r2SCAN+rVV10 run on Y2SnSb (Cmcm) finished: shear modulus = 37.8 GPa, Young's modulus = 95.5 GPa, Poisson ratio = 0.26, density = 6.10 g/cm³, hydrostatic bulk modulus = 67.2 GPa, universal anisotropy index = 1.6